Computed values

DFT (PBEsol) run on ordered In0.2Al0.8Sb [I-4m2] finished: hole effective mass mh* harmonically averaged over directions = 0.150 m_e, Voigt–Reuss–Hill shear modulus = 27.10 GPa, VRH Young's modulus = 69.17 GPa, elastic stiffness coefficient c11 = 93.03 GPa, elastic stiffness coefficient c12 = 22.94 GPa
WC run on Sc4Si3GeO14 [R-3m] (remark: doubtful: it includes the strain energy of another functional's geometry) finished: alloy formation enthalpy from the Fd-3m parent compounds Sc2Si2O7 and Sc2Ge2O7 = 1.801 meV atom⁻¹
r2SCAN meta-GGA run on Mo2Si6W [Fmmm], (010) surface plane, 7.8 Å thick layer finished: electron work function = 4.57 eV
PET-OMat-S (machine-learned potential) run on MgLa3Zn4 [R-3m] finished: elastic stiffness coefficient c44 = 18.07 GPa, isotropic Poisson ratio (VRH) = 0.316, longitudinal sound velocity vl (polycrystalline) = 3.456 km s⁻¹, polycrystalline shear wave velocity = 1.792 km s⁻¹, Debye temperature (elastic) = 204.1 K
r2SCAN meta-GGA run on Au2Ge4Y3 [C2/m] finished: mean atomic volume = 21.3 A^3/atom
PET-MAD-S 1.6 (machine-learned potential) run on Mo9Ta2 [P-1] finished: K0 = 176 GPa
HSE06 hybrid DFT run on kesterite-type Cu2S4SnZn finished: computed largest eigenvalue gap in the neighborhood of the Fermi level = 1.359 eV, computed HOMO-LUMO gap = 1.359 eV
DFT (PBEsol) run on Ge2IrPd [Pmn21] finished: mean atomic volume = 15.5 A^3/atom
HLE17 run on NaORb [P4/nmm], (100) surface plane, 6.1 Å thick layer finished: computed energy band gap = 1.45 eV
r2SCAN meta-GGA run on MgO6PoSr2 [C2/m], Te-on-Po substitution, substituted fraction x = 1/4 finished: lattice parameter a = 9.855 angstrom, lattice parameter b = 5.687 angstrom, unit-cell parameter c = 5.741 angstrom, mean dopant–neighbour distance over the 6 closest atoms = 1.933 angstrom, change in average atomic volume = -1.711 %
DFT (PBEsol) run on Zn2TiO4 [P4322] finished: E_form = -2.17 eV per atom; vs experiment: formation enthalpy -1649.8 kJ/mol (tetragonal, 298 K)
HSE06 hybrid DFT run on AlCuSeTe [Cc] finished: computed largest eigenvalue gap in the neighborhood of the Fermi level = 2.160 eV, computed HOMO-LUMO gap = 2.160 eV
DFT (PBEsol) run on AsGa3In4P6 [Cm], neutral vacancy on the In sublattice (site 2 of 4), 42 atoms per supercell, pure elements as reference (remark: doubtful) finished: E_f = 2.55 eV
rVV10 run on Pt3S8Sn [P2/m] finished: E_form = -0.49 eV per atom
MACE-MPA-0 (machine-learned potential) run on ordered Ga0.75Al0.25Sb0.5As0.5 [Amm2] finished: mean atomic volume = 26.6 A^3/atom
rev-vdW-DF2 run on ZrPd6Si4 [P-6m2] finished: electronic DOS in a window of about ±0.4 eV centered on the Fermi energy = 0.401 states/eV per atom
HSE06+D3(BJ) run on As2Bi4Po6Se3 [C2/m] finished: computed energy band gap = 0.27 eV
MS-B86bl run on AgCu8 [R-3], (0001) surface plane, 12.5 Å thick layer finished: computed energy band gap = 0.00 eV
PET-OMat-S (machine-learned potential) run on CuNbTi [P4/nmm] finished: elastic stiffness coefficient c44 = 29.11 GPa, isotropic Poisson ratio (VRH) = 0.380, longitudinal sound velocity vl (polycrystalline) = 5.034 km s⁻¹, polycrystalline shear wave velocity = 2.214 km s⁻¹, Debye temperature (elastic) = 297.0 K
HSE06 hybrid DFT run on HfVGe [P4/nmm], (100) surface, 7.3 Å film finished: electron work function = 4.19 eV
r2SCAN+D3(BJ)-ATM+SOC run on AgS4SrTa [P21/m], (001) surface plane, 7.7 Å thick layer finished: surface energy = 0.52 J/m^2
PET-MAD-S 1.6 (machine-learned potential) run on As3F4PSr4 [Cm] finished: K0 = 56 GPa
DFT (PBEsol) run on Ta4Re2MoIr [Pmmm] finished: K0 = 286 GPa
vdW-DF2 run on AlY [Pm-3m], neutral vacancy on the Al sublattice, 32 atoms per supercell finished: electronic DOS in a window of about ±0.4 eV centered on the Fermi energy = 0.549 states/eV per atom
r2SCAN-L run on CoInNiSb [P21], (100) surface plane, 19.4 Å thick layer finished: electronic DOS in a window of about ±0.2 eV centered on the Fermi energy = 0.648 states/eV per atom
HSE06 hybrid DFT run on NTiW [I41md], (110) surface plane, 8.9 Å thick layer finished: computed energy band gap = 0.00 eV
DFT (PBEsol) run on LaSeO3F [P-1], (010) surface, 13.4 Å film finished: computed Eg (direct) = 4.110 eV
r2SCAN meta-GGA run on BaMg11Zn [P-1] finished: electronic DOS in a window of about ±0.4 eV centered on the Fermi energy = 0.427 states/eV per atom
mBEEF run on AuCuGa2O4 [P-6m2], (11-20) surface plane, 7.5 Å thick layer finished: valence band maximum below the vacuum level = 4.72 eV
r2SCAN meta-GGA run on ordered Cd0.625Zn0.375Se [Cm], neutral vacancy on the Zn sublattice (site 2 of 3), 32 atoms per supercell finished: average outward displacement of the defect's nearest neighbors = -0.018 angstrom, displacement d_max of the most displaced host atom = 0.288 angstrom
DFT (PBEsol) run on trirutile O6Ta2V, Sc-on-vanadium substitution, substituted fraction x = 1/4 (remark: not the ground state; doubtful: the moment doesn't fit the electron count, so bands are partly filled on this k-mesh) finished: total spin magnetic moment of the cell = 9.069 Bohr magnetons, largest local magnetic moment (spin contribution) = 1.907 Bohr magnetons
SG4 run on BiSbSe3 [Pmn21] finished: electron effective mass m* = 0.32 m_e